Simulation summary

We ran r²SCAN+rVV10 on MoGe3P5 (#164) and found that its theoretical density is 4.30 g cm⁻³, its energy above the convex hull of competing phases is 76 meV per atom and its cohesive energy per atom is 4.15 eV per atom.
When LiBe4BN4 (#166) is calculated with r2SCAN, the theoretical density is 2.41 g cm⁻³, the energy above the convex hull of competing phases is 135 meV per atom and the cohesive energy per atom is 5.27 eV per atom.
We ran r²SCAN+rVV10 on InNbTe3 (#38) and found that its theoretical density is 6.94 g cm⁻³, its energy above the convex hull of competing phases is 35 meV per atom, its cohesive energy per atom is 3.85 eV per atom and its density of states at the Fermi level is 0.49 per eV per atom.
We ran r²SCAN+rVV10 on Ag2TiNbS4 (#59) and found that its theoretical density is 5.34 g cm⁻³, its energy above the convex hull of competing phases is 61 meV per atom and its cohesive energy per atom is 4.77 eV per atom.
We ran r2SCAN on NiFeCrS4 (#74) and found that its theoretical density is 4.11 g cm⁻³, its energy above the convex hull of competing phases is -13 meV per atom and its cohesive energy per atom is 4.24 eV per atom.
We ran r²SCAN+rVV10 on MnTaNb2S6 (#63) and found that its theoretical density is 5.64 g cm⁻³, its energy above the convex hull of competing phases is 38 meV per atom, its cohesive energy per atom is 5.67 eV per atom and its density of states at the Fermi level is 0.32 per eV per atom.
We ran r2SCAN on BeMoN2 (#186) and found that its theoretical density is 6.28 g cm⁻³, its energy above the convex hull of competing phases is -78 meV per atom and its cohesive energy per atom is 5.67 eV per atom.
When K3TiMn2P3S (#8) is calculated with r²SCAN+rVV10, the theoretical density is 2.71 g cm⁻³, the energy above the convex hull of competing phases is 167 meV per atom and the cohesive energy per atom is 3.65 eV per atom.
We ran r²SCAN+rVV10 on VPdCuP2 (#62) and found that its theoretical density is 6.95 g cm⁻³, its energy above the convex hull of competing phases is 33 meV per atom, its cohesive energy per atom is 4.66 eV per atom and its density of states at the Fermi level is 0.47 per eV per atom.
When TaFeAs2 (#62) is calculated with r²SCAN+rVV10, the theoretical density is 10.28 g cm⁻³, the cohesive energy per atom is 5.20 eV per atom and the density of states at the Fermi level is 0.343 per eV per atom.
We ran r²SCAN+rVV10 on Ir2OS3 (P21/c) and found that its theoretical density is 9.10 g cm⁻³, its energy above the convex hull of competing phases is 99 meV per atom and its cohesive energy per atom is 5.11 eV per atom.
We ran r2SCAN on Ba3Zn3N4 (P-1) and found that its theoretical density is 5.30 g cm⁻³, its energy above the convex hull of competing phases is 27 meV per atom, its cohesive energy per atom is 3.49 eV per atom and its density of states at the Fermi level is 0.31 per eV per atom.